First-principles data

Crystal	Space group	System	Method	Remark	Result
dissociation of SiCl3N(C(CH3)(NCH3))(CH3)* into SiCl2N(C(CH3)(NCH3))(CH3)* and Cl* on Si-terminated NiSi2(111)	-	-	r2SCAN+rVV10//rev-vdW-DF2	the same calculation in rev-vdW-DF2 missed its lab check; a lower, chelated state may have been missed; the saddle is mainly another motion than the bond's breaking	forward activation barrier from the adsorbed reactant 0.34 eV
Ga-Zn-O in the amorphous phase (Ga:Zn at. ratio 2:1)	-	Zn atom (bonded to 4 O; to 5 O without the defect; 3.13 Å from the defect) at an O vacancy holding one H (charge -1; as H on metal; the missing O was bonded to 2 Ga and 2 Zn; nearest metals Ga at 1.1 Å, Ga at 1.7 Å, Zn at 2.5 Å, Ga at 3.2 Å and Zn at 3.4 Å)	LAK on r2SCAN geometries	such values missed their lab check; a learned potential made the glass; metals trap two of the electrons, and in HSE06 such forms are almost never as stable as charge +1; includes a lasting rearrangement of the glass	zinc-67 quadrupolar coupling C_Q -12.3 MHz
O substituting for N in a stack of amorphous HfO2 sandwiched between TaN(001) electrodes	-	4.5 Å into the electrode, measured from interface 1, bonded to 6×Ta, 8.0×10¹³/cm²	LAK	one site in one model	oxygen Bader charge -1.47 e
rutile modification of TiO2	-	(111) film at -2% biaxial strain, space group Cm, the ideal rutile cell's axes a ≤ b, single domain at 0 K and fixed strain	DFT-PBEsol	the same calculation in r2SCAN+rVV10 missed its lab check; functionals disagree on whether it's polar; seems to include a switch that may be irreversible; the cell is polar, so this may be a frozen ferroelectric's response; its symmetry isn't settled; undoped rutile TiO2 comes out much too soft	cross-plane relative permittivity ε_r from the D–E chord between ±1 MV/cm 326; out-of-plane induced polarization at 1 MV/cm (stiffer sense) 18.50 μC cm⁻²; dielectric energy storage density under 1 MV/cm perpendicular to the film for the stiffer field sign 7.18 J/cm³
gas-phase ligand-exchange reaction AlF3 + BH3 → AlHF2 + BH2F	-	-	collision-limit rate theory on ωB97M-V//ωB97X-D3(BJ)	not checked against measurements; no saddle was found, and the real rate may be far lower	upper bound on log10 k_HPL at 100 °C (k in cm³/molecule/s) -10.1; upper bound on log10 k_HPL at 200 °C (k in cm³/molecule/s) -9.7; upper bound on log10 k_HPL at 300 °C (k in cm³/molecule/s) -9.5; upper bound on log10 k_HPL at 400 °C (k in cm³/molecule/s) -9.4
non-crystalline SiO2 carrying 4.1 OH per nm² of surface	-	N atom (in C8H18N2W; bonded to C and W; one of 2 alike) of the adsorbed product of the step O-H* + O-W(NtBu)2(NMe2)* → (O)2W(NtBu)2* + HNMe2 (earlier: W(NtBu)2(NMe2)2 binds at O-H and loses NMe2 as HNMe2), surface coverage 0.69 nm⁻²	HSE06 ΔSCF on r2SCAN+rVV10 geometries	its lab check passed, but had no case like this; one small patch, and a learned potential made the glass; the surface is metastable, as it has a lower form; the product may have lower forms	N 1s XPS peak position on a binding-energy scale zeroed at the adsorbate-free surface's vacuum level and calibrated with one measured line 403.03 eV
hydroxylated α-Al2O3(0001), with 15.3 bridging OH per nm²	-	reaction O-H* + O-TiCl3* → (O)2TiCl2* + HCl (later ligand exchange; following O-H* + TiCl4 → O-TiCl3* + HCl; the grafted Ti is bonded to one O and two OH of the surface), 1.37 nm² cell	HSE06-D3(BJ)//r2SCAN+rVV10	r2SCAN+rVV10 missed its lab check on barriers	forward activation energy 1.10 eV; ΔE‡_rev (adsorbed products) 0.37 eV; overall energy barrier including desorption (largest rise from any state to a later one) 1.32 eV
hydroxylated HfO2 (monoclinic) (-111), 2.3 terminal + 2.3 bridging OH/nm^2	-	reaction O-H* + SiMe3(NMe2) → O-SiMe3* + HNMe2 (first ligand exchange), 1.31 nm² surface cell	rev-vdW-DF2//r2SCAN+rVV10	not checked against measurements; other bonds change too	reaction energy after desorption of the gaseous product, relative to the separated reactants -0.95 eV; energy of the adsorbed products relative to the separated reactants, before desorption -1.24 eV; energy needed to release the adsorbed product into the gas phase 0.29 eV
initially bare CoSi2(111), ending in a Si-Co-Si trilayer, after adsorbing 12.8 H per nm²	-	1.10 nm² surface cell	r2SCAN+rVV10	from a provisional projection	pre-modification mean ICOHP of the back bonds to Si that survive, at surface Co that becomes bonded to 1 added H -2.06 eV; ⟨ICOHP⟩ of intact Co–Si backbonds, after modification, surface Co with 1 added H -1.92 eV
amorphous InGaZnO4 of low density (5.53 g/cm³)	-	O atom (bonded to 2 In and 1 Ga; 3.71 Å from the defect) at an O vacancy holding one H (charge -1; as H on metal; the missing O was bonded to 2 In and 1 Ga; nearest metals Ga at 2.0 Å, In at 2.6 Å, In at 2.9 Å, Ga at 2.9 Å and Zn at 3.3 Å)	HSE06 on r2SCAN geometries	such values missed their lab check; a learned potential made the glass; metals trap two of the electrons, and in HSE06 such forms are almost never as stable as charge +1	C_Q (e²qQ/h) of ¹⁷O 3.96 MHz
isolated neutral He–Tc diatomic system	-	lowest of the calculated electronic states	scalar-relativistic r2SCAN	-	highest occupied orbital eigenvalue ε_H at 0.7 Å -4.44 eV; highest occupied orbital eigenvalue ε_H at 0.8 Å -4.50 eV; highest occupied orbital eigenvalue ε_H at 0.9 Å -4.50 eV; highest occupied orbital eigenvalue ε_H at 1 Å -4.25 eV; highest occupied orbital eigenvalue ε_H at 1.1 Å -4.02 eV; highest occupied orbital eigenvalue ε_H at 1.2 Å -3.81 eV
elementary step TiF4* → TiF3* + F* on the Si termination of C54-TiSi2(111) at 8.8 nm⁻² Si precoverage	-	surface cell area 1.36 nm²	rev-vdW-DF2	this method missed its lab check on clean surfaces' barriers; DFT didn't follow the whole path; the saddle is mainly another motion than the bond's breaking	forward activation barrier from the adsorbed reactant 0.57 eV; reverse activation barrier from the separately adsorbed products 0.61 eV; E_a,app (from the gas-phase reactant) 0.32 eV; E_TS(covered) − E_TS(clean), both relative to the gas phase 0.37 eV
wurtzite aluminum nitride	P6_3mc	aluminum antisite on the nitrogen site (Al_N), charge +3, spin 1/2, about C1 symmetry, nucleus: N with 4 Al at 1.87 to 1.92 Å, 2.8 Å from the atom with the most spin	PBEsol on HSE06 geometries	this charge is never the stable one	¹⁴N Fermi contact hyperfine constant 19.2 MHz; dipolar hyperfine coupling T of ¹⁴N (A∥ = A_iso + 2T) 2.65 MHz; ¹⁴N quadrupole coupling constant e²qQ/h 0.39 MHz; integrated spin magnetization in the atom's Voronoi volume 0.057 electrons
gaseous GaCl(NMe2)2	-	name: chlorobis(dimethylamido)gallium	ωB97X-D3(BJ)	-	vibrational zero-point energy 4.534 eV
a-SiCN:H (39 at.% H, Si36N22C28H54)	-	reaction Si-CH3 + HBr → Si-Br + CH4 of one molecule with one Si-CH3 bond, scissile bond of 1.88 Å chosen to give a low-energy transition structure, attacked Si center bearing 1 N and 3 C, departing C bearing 3 H and 1 Si, angled 106°, 112° and 116° from that bond	r2SCAN on r2SCAN+rVV10 geometries	barely checked against measurements; the glass is a bond-switching model; probably about 0.2 eV too low, to judge by coupled cluster on molecules	transition state energy E_TS (referenced to the free gas and pristine glass) 0.95 eV; activation energy relative to the molecule's lowest-energy state next to the bond 0.54 eV
cubic dysprosium oxide	-	aluminum substituting for dysprosium (Al_Dy), 8a site, CN = 6 (O), d_avg = 2.28 Å	DFT-HSE06	a further charge may be stable	lower end of the stable charge-state range 0.00 e
polar orthorhombic (Pca21) ZrO2 with Lu on 6.25% of the cation sites and compensating vacancies on 1.56% of the O sites	-	film orientation (111), biaxial strain -2%, alloy model: one Zr30Lu2O63 SQS, domain state: single, tensor axes: 1 = long axis, 3 = P direction from the fluorite reference	r2SCAN+rVV10	not checked against measurements	elastic tensor component C11 402 GPa; elastic tensor component C22 389 GPa; elastic tensor component C33 378 GPa; elastic tensor component C23 134 GPa; elastic tensor component C13 137 GPa; elastic tensor component C12 176 GPa
an isolated pair of neutral He and Ru atoms	-	lowest electronic state found, relative to the separate atoms	scalar-relativistic CCSD(T)	not checked against measurements; less sure, as one determinant describes the pair poorly	interatomic potential at 0.2 Å 1766.3 eV
gas-phase reaction RhCl(CO)2 → Rh(CO)2 + Cl	-	-	a collision-limit estimate on ωB97M(2)//PBE0-D3(BJ)	not checked against measurements	log10 of an upper bound on the high-pressure rate constant in s⁻¹ at 200 °C -23.9; log10 of an upper bound on the high-pressure rate constant in s⁻¹ at 300 °C -16.8; log10 of an upper bound on the high-pressure rate constant in s⁻¹ at 400 °C -11.7
reaction SiHC(CH3)(NCH3)2* → Me-amd* + SiH* on Ir(111)	-	Me-amd: N,N'-dimethylacetamidinate	harmonic transition-state theory on optB88-vdW//rev-vdW-DF2	the same calculation in rev-vdW-DF2 missed its lab check on barriers; no saddle, as the path falls straight to the products; a reactant or product has no intact minimum	log10 of the reverse rate coefficient in s⁻¹ per surface site at 300 °C, for unit coverages of the reacting species -5.0
β-Si3N4	P63/m	Zn on Si's site, charge 0, spin 1, about Cs symmetry, nucleus: N with 2 Si at 1.66 to 1.67 Å and 1 Zn at 1.89 Å, 3.17 Å from the atom with the most spin, mean of 2 alike	r2SCAN on HSE06 geometries	-	¹⁴N quadrupole coupling constant e²qQ/h -1.38 MHz; integrated spin magnetization in the atom's Voronoi volume 0.068 electrons
the reaction HN(CH3)2* → N(CH3)2* + H* on Ni/Si-terminated NiSi(111)	-	-	optB88-vdW//rev-vdW-DF2	not checked against measurements	Δ_rE for separately adsorbed species -0.38 eV
Si-N bond breaking by HF + H3O⁺ (aqueous, SiO_xN_y cluster model Si(NHSiH3)(OSiH3)(OH)-NHSiH3)	-	explicit solvation by 3 extra waters, 1 molar etchant in preassociated form, associative channel	PBE0-D3(BJ)/SMD//B3LYP-D4	this method missed its lab check	Gibbs energy change ΔG for forming the prereaction complex from the separated reactants at 25 °C 11.9 kJ mol⁻¹; first transition-state free energy with respect to infinitely separated reactants (silicon–fluorine bond formation and hydrogen transfer, 25 °C) 34.0 kJ mol⁻¹; ΔG(INT1, adduct) at 25 °C relative to separated reactants -5.0 kJ mol⁻¹; relative free energy at 25 °C of the adduct formed as the second intermediate, with the sum of the isolated reactants set to zero -5.3 kJ mol⁻¹; ΔG‡(TS2, H transfer) measured from the separated reactants at 25 °C -6.2 kJ mol⁻¹; ΔG(INT3, adduct) vs. separated reactants at 25 °C -24.8 kJ mol⁻¹
LaNiSn	Pnma	relaxed using the r2SCAN functional, b the shortest axis and a the longest	r2SCAN + SOC	-	product of bulk resistivity and electron mean free path for current along a, with constant mean free path 19.1 ×10⁻¹⁶ Ω m²; ρλ along the b axis at constant λ 21.9 ×10⁻¹⁶ Ω m²; c-axis ρ₀λ figure of merit in the constant-mean-free-path approximation 31.7 ×10⁻¹⁶ Ω m²; ρλ product (constant mean free path, from the direction-averaged conductivity) 23.2 ×10⁻¹⁶ Ω m²